Calculated properties

[r2SCAN+rVV10] uncovered (0001) face of ruthenium, band of the Al-C stretch of CH3 bonded to Al (one mode per cell) at the reacting site after the step AlMe2(OiPr) → AlMe(OiPr)* + Me*, 1.0 nm² cell (remark: the product may have lower forms): avg. bond length (stretching bonds) = 1.958 Å, Cartesian force constant of the bonded pair projected onto the bond axis = 11.4 eV/Å², fraction of the band's vibrational character from the assigned motion = 75 %
[DD-PBE0 on r2SCAN geometries] single Sc impurity in hydrogenated a-SiC with 42% H, charge +1, Fermi level at mid-gap, mean over cells' lowest sites (remark: not checked against measurements; the glass is a bond-switching model; the glass settled further in some cells): solution energy relative to a free scandium atom = -3.10 eV
[r2SCAN+rVV10] individual Sc atom on a free-standing 1H-MoTe2 monolayer in which O occupies one Te site of the upper Te plane, at its deepest site (remark: at its deepest site the atom has taken the place of one Mo, which it pushed off): signed height from the midplane of the layer, positive above = 0.18 Å, Bader effective charge of Sc, positive for electron loss = 1.60 e, atomic moment of scandium by Hirshfeld analysis = 0.12 Bohr magnetons, total spin moment of the cell = 1 Bohr magnetons, shortest Sc-O distance = 1.93 Å, shortest Sc-Mo distance = 2.65 Å
[r2SCAN ΔSCF] amorphous oxide with a metal composition of In:Ga:Zn = 3:2:1, O atom (neighbours Ga at 1.81 Å (which has 4 O), Ga at 1.88 Å (5 O), In at 2.10 Å (6 O); 3.44 Å from the defect) at an O vacancy (charge 0; the missing O was bonded to 3 In and 1 Ga; nearest metals In at 1.9 Å, In at 2.1 Å, In at 2.4 Å, Ga at 2.4 Å and Ga at 3.7 Å) (remark: not checked against measurements; a learned potential made the glass; it may ionize in a larger cell): O 1s binding energy relative to the average for oxygen in the defect-free film = -0.80 eV
[rev-vdW-DF2] clean Rh(111) single-crystal surface, ordered monolayer of the sulfonic acid C8H18O3S (R-SO3H → RSO3* + ½ H2, R = octyl), 3.22 molecules per nm², 1 per cell (remark: not checked against measurements): grafting energy per molecule from the vapour onto the ungrafted surface (favourable when negative) = -1.64 eV, areal reaction energy ΔE/A (uncoated surface and gas as reference, ΔE < 0 favorable) = -5.3 eV/nm², substrate workfunction (WF) before SAM deposition = 5.46 eV
[HSE06 on r2SCAN geometries] AlN in P63mc, (10-10) cleavage through a layer of substitutional Zn on Al sites, wurtzite structure, 1.62 Zn per nm² or 1 per 4 primitive cells of the plane, neutral cell, cut between atomic planes 1.79 Å apart, with Al and N outermost on both sides (remark: not checked against measurements; may depend on the slab's thickness): change in relaxed work of separation per Zn atom (bulk-to-surface segregation energy, negative if embrittling) = -1.82 eV, relative change in relaxed W_sep vs. the pure crystal = -10.1 %, ideal work of separation to form two relaxed surfaces = 4.20 J/m^2
[r2SCAN on HSE06 geometries] zinc-blende GaAs in F-43m, S on As's site next to interstitial H, charge +1, spin 1/2, about C3v symmetry, nucleus: Ga with 1 H at 1.76 Å and 3 As at 2.42 Å, 3.36 Å from the atom with the most spin (remark: this charge is never the stable one): ∫(ρ↑ − ρ↓) dV over the atom's Voronoi cell = 0.148 electrons
[DD-PBE0 on r2SCAN geometries] interstitial W in amorphous SiO2, charge +1, Fermi level at mid-gap, mean over cells' lowest sites (remark: not checked against measurements; a learned potential made the glass; this method may prefer other sites): solution energy relative to a free tungsten atom = -2.04 eV
[harmonic transition-state theory on RPBE//rev-vdW-DF2] Si2H6* → SiH3SiH2* + H* reaction on tmm-precovered (2.1 tmm/nm²) RuSi(110) of CsCl type with Ru/Si termination, 0.97 nm² cell, tmm: trimethylenemethane (remark: a bond is so stretched that an adsorbate may be little more than its pieces): common logarithm of the rate constant of the back reaction in s⁻¹ per site, at 300 °C and unit coverages = 6.3
[r2SCAN+rVV10//rev-vdW-DF2] reaction AlH3(N(CH3)3)* → AlH3* + N(CH3)3* on Al-terminated γ-TiAl(110) precovered with 8.8 Cl per nm², 1.37 nm² cell (remark: the same calculation in rev-vdW-DF2 missed its lab check on clean surfaces' barriers; the surface itself rearranges; the layer rearranges into a lower form than its reference; an adsorbed state may be short-lived; it may split as it lands; the layer has a lower arrangement that the search missed; counts from the reactant's rearranged layer; the search may have missed a lower arrangement of the layer; may include a further rebuilding of the surface; the layer is metastable; only an estimate, as no saddle converged; the slab's lower magnetic state isn't used): activation energy from the adsorbed reactant = 1.16 eV
[LDA] 2D GeSe (monolayer, SnS prototype), at +4% strain along the zigzag axis with the other axis held, in a form that is relaxed from a start with the two planes slid opposite ways, and the metals close together between the chalcogens, on the polar form's lattice (remark: not checked against measurements; the gap closes, so it's sensitive to the k-mesh): total-energy difference E − E(polar) = 245.65 meV per 4-atom cell
[ωB97M-V/SMD//B3LYP-D4] reaction of the F⁻ anion with WO2(OH)–OWO2OH (model compound for WO3) that cleaves the W–O linkage in water, 2 further explicit waters, etchant at 1 mol/L, a path on which the metal first binds the new group (remark: this method missed its lab check; the metal has fewer neighbors than in many solids, so may react far more easily than its film; the metal may hold too few waters; ωB97M-V's barriers on metals are below measured ones; forms with a further bridge, which can be much lower, were left out): gas-phase electronic energy term in the Gibbs free energy barrier ΔG‡ at 25 °C = 25.7 kJ mol⁻¹, implicit solvation term in ΔG‡ (25 °C) = 25.0 kJ mol⁻¹, ZPE correction to the activation free energy at 25 °C = -16.1 kJ mol⁻¹, thermal contribution to the activation enthalpy (excluding zero-point energy) at 25 °C = -2.6 kJ mol⁻¹, ΔG‡ − ΔH‡ at 25 °C (entropic term, −TΔS‡) = 5.4 kJ mol⁻¹